Formula	Space group	System	Theory	¹⁴N isotropic hyperfine coupling constant [MHz]	Dipolar hyperfine coupling T of ¹⁴N (A∥ = A_iso + 2T) [MHz]	¹⁴N nuclear quadrupole coupling constant [MHz]	∫(ρ↑ − ρ↓) dV over the atom's Voronoi cell [electrons]
wurtzite AlN	P63mc	Li on Al's site next to a vacancy of N, charge +2, spin 1/2, about Cs symmetry, nucleus: N with 3 Al at 1.88 to 1.90 Å and 1 Li at 2.20 Å, with the most spin	DD-PBE0 on HSE06 geometries	18.4	33.2	5.36	0.704